Simulation summary

Formula & Space group & Case & Functional & Remark & Ionization energy [eV] & expt. \\
\hline
hexagonal gallium(II) sulfide & - & free-standing 2D crystal, 1-layer & LDA & - & 6.50 & GaS (P63/mmc): ionisation energy = 6.5 eV \\
β-gallium(III) oxide (100) & - & 17.9 Å thin film & PBEsol & - & 7.07 & - \\
trigonal ZrSSe & P$\bar{3}$m1 & free-standing 2D crystal, 2L & PBE & - & 6.39 & - \\
monoclinic HfS$_3$ (hafnium trisulfide) & P2$_1$/m & free-standing 2D crystal, 2L & optB86b-vdW & - & 6.03 & - \\
CuPt-ordered GaAlAs$_2$ (11$\bar{2}$0) & - & 12.0 Å thin film & HSE06@PBE & - & 5.49 & - \\
trigonal InAl$_2$P$_3$ (11$\bar{2}$0) & P3m1 & 7.9 Å thin film & PBEsol & - & 5.60 & - \\
wurtzite zinc sulphide (10$\bar{1}$0) & P6$_3$mc & 13.1 Å thin film & PBE & - & 5.96 & ZnS (phase not stated): ionisation energy = 7.5 eV \\
zinc-blende gallium(III) nitride (110) & F$\bar{4}$3m & 8.0 Å thin film & LAK & - & 5.99 & GaN (P63mc): ionisation energy = 7.5 eV (p-type; sum of electron affinity and band gap) \\
monoclinic lithium metaborate (010) & - & 8.7 Å thin film & HSE06@PBE & - & 7.77 & - \\
zinc-blende gallium antimonide (110) & F$\bar{4}$3m & 8.6 Å thin film & LDA & - & 4.70 & ionisation energy = 4.76 eV (single crystal, (110) face, photoelectric threshold) \\
orthorhombic Be$_3$ZnO$_4$ (110) & Amm2 & 3.9 Å thin film & PBEsol & - & 6.57 & - \\
rhombohedral HfZrN$_2$I$_2$ & R3m & free-standing 2D crystal, 3L & HSEsol & doubtful & 5.44 & - \\